DFT results

F8PbTh in P422 by PET-MAD, harmonic (on a structure that the potential relaxed and DFT didn't) => wavenumber of the lowest-lying q = 0 optical phonon computed with an ML potential (negative for an unstable mode) -63 cm^-1, MLIP highest zone-center phonon frequency without the non-analytical correction 588 cm^-1, minimum phonon frequency over cell-doubling q-points with a machine-learned interatomic potential (negative values denote imaginary frequencies) -33 cm^-1, largest imaginary phonon frequency from a machine-learning potential (given as negative, 0 if none) -63 cm^-1, maximum phonon frequency (machine-learning potential) 588 cm^-1